{"formula": "Hf(NMe2)4 adsorbed on bare W(110)", "case": "coverage 0.88 per nm², intact", "xc": "rev-vdW-DF2", "remark": "at best metastable, as a reacted form is lower in r2SCAN+rVV10", "shortest bond length between an N atom of the adsorbate and an W atom of the surface [Å]": 2.31}